Computed values

Task: estimate the r2SCAN+rVV10 result for the reaction [C2H3O2]* + Ru(tmm)(CO)3 → [C2H3O2]Ru(tmm)(CO)2* + CO (Ru(tmm)(CO)3 = tricarbonyl(trimethylenemethane)ruthenium) at a full inhibitor layer of acetic acid (bound by AcOH + OH* → C2H3O2* + H2O; 3.4 per nm²) on a-SiO2 (4.1 OH/nm²) (1.45 nm² surface unit cell) (remark: an unconfirmed saddle; one patch of a glass that a learned potential made; the slab has a lower form).
Answer: QTAIM charge of the reacting O atom at the transition state -1.23 e, QTAIM charge of the reacting Ru atom at the transition state 0.90 e and QTAIM charge of the reacting C atom at the transition state 1.18 e